DFT results

Formula, Symmetry, Case, Functional, Remark, Result
NbVO4, "I4_1/a, tetragonal", -, r2SCAN meta-GGA, -, net magnetic moment μ 0.33 μB per atom
ZrInAgTe3, "P-1, triclinic", "sulfur-for-tellurium substitution (3-fold site), 1/18 substitution", DFT-LDA, doubtful: it includes the strain energy of another functional's geometry, substitution energy -0.81 eV
Ti4VN4, I4/m, "(001) surface, 6.3 Å film", vdW-DF-C09, -, E_vac − EF 2.83 eV
Cu3Sr2Se2O2, "I4/mmm, tetragonal", "neutral copper self-interstitial, 36-atom simulation cell", GGA-PBEsol, "doubtful: a missing or small moment may come from starting with too little spin, or none", electronic density of states near the Fermi level (within about 0.4 eV) 0.084 states/eV per atom
Au4SiGeO6, "P1, triclinic", -, GGA-PBEsol, -, average volume per atom 14.5 Å3/atom
Zn5Au6Mg, "C2/m, monoclinic", "neutral zinc vacancy (site 2 of 3), relative to the pure elements, supercell of 24 atoms", r2SCAN meta-GGA, -, E_f 0.50 eV
Ni2Co3Fe, "P3m1, trigonal", -, HISS, -, net magnetic moment μ 1.76 μB per atom
ZnAgAu6Sr2, "C2/m, monoclinic", "neutral gold vacancy (site 1 of 2), 30-atom simulation cell", TASK, -, electronic density of states near the Fermi level (within about 0.4 eV) 0.314 states/eV per atom
Fe2PVO7, -, "(010) film, about 8 Å thick ({11-20} on the underlying hexagonal axes)", r2SCAN meta-GGA, -, largest local spin magnetic moment μ_spin 3.641 μB
AlB3N4, "P-43m, cubic", "neutral nitrogen vacancy, relative to the pure elements, supercell of 64 atoms", DFT-LDA, doubtful: it includes the strain energy of another functional's geometry, E_f 5.90 eV
Ga2Fe3, -, "thin film exposing the (10-11) face, ≈8 Å thick, Fe → Mo substitution at the outermost Fe sites", r2SCAN meta-GGA, -, net magnetic moment μ 1.15 μB per atom
VHfO4, "C2/m, monoclinic", -, r2SCAN meta-GGA, -, largest local spin magnetic moment μ_spin 0.796 μB
CaLa2Pt2, P4/mbm, "(101) surface, 14.4 Å film", TASK, -, electronic density of states near the Fermi level (within about 0.2 eV) 0.724 states/eV per atom
Ga3InN3As, "Cm, monoclinic", "(0 1 0) surface plane, film thickness 8.7 Å", optB88-vdW, doubtful: it includes the strain energy of another functional's geometry, surface energy σ 0.56 J/m2
corundum-type titanium(III) oxide, -, "yttrium-for-titanium substitution, 1/16 substitution", HSE06 hybrid DFT, "doubtful: a missing or small moment may come from starting with too little spin, or none", electronic density of states near the Fermi level (within about 0.4 eV) 0.083 states/eV per atom
PbCa3Ge2O8, "C2, monoclinic", -, GGA-PBEsol, -, orientationally averaged effective hole mass (harmonic average) 1.332 m₀; G_VRH 34.16 GPa; VRH-averaged elastic modulus E 91.22 GPa; maximum zone-centre vibrational frequency of the computational cell 736.3 cm^-1; Poisson's ratio νH in the Hill approximation 0.335; longitudinal acoustic velocity (polycrystalline average) 5.271 km s⁻¹